H-terminated Ge(100)-(2×1) (one H per dimer atom) vs. a-SiO2 (4.1 OH/nm²), initial uptake of SiH4 with no inhibitor, precursor at 10 Pa by transition-state theory on ωB97M-V//r²SCAN+rVV10 (no better than guessing on published processes) (remark: r2SCAN+rVV10 missed its lab check on sticking probabilities; first steps on ideal surfaces, not a film's selectivity; one patch of a glass that a learned potential made; the slab has a lower form; this approach missed its lab check on selectivity) → log10(uptake rate on H-terminated Ge / uptake rate on SiO2) at 400 °C -3.5, log10(uptake rate on H-terminated Ge / uptake rate on SiO2) at 500 °C -2.9, log10(uptake rate on H-terminated Ge / uptake rate on SiO2) at 600 °C -2.4